| Formula | Case | Functional | Remark | Result |
|---|---|---|---|---|
| a bilayer of BiTeBr (Te-Bi-Br from the bottom) on BiTeBr (Br-Bi-Te from the bottom) in AcB BaC stacking | sites lettered from the bottom, anions in capitals | rev-vdW-DF2 | not checked against measurements; sensitive to the choice of valence shells | E_rel (reference: AcB CbA stacking) 93.04 meV per unit cell; vertical separation between the closest atomic planes of neighboring layers 3.972 Å |
| amorphous oxide with a metal composition of In:Ga:Zn = 1:4:1 | O atom (bonded to 2 In and 1 Ga; 3.40 Å from the defect) at an O vacancy holding one H (charge +1; as H on metal; the missing O was bonded to 2 Ga and 1 Zn; nearest metals Ga at 1.9 Å, Ga at 1.9 Å, Zn at 2.3 Å, Zn at 3.6 Å and Zn at 3.7 Å) | r2SCAN | such values missed their lab check; a learned potential made the glass | electric quadrupole coupling constant C_Q of the O-17 nucleus 5.21 MHz; electric field gradient asymmetry parameter 0.48 |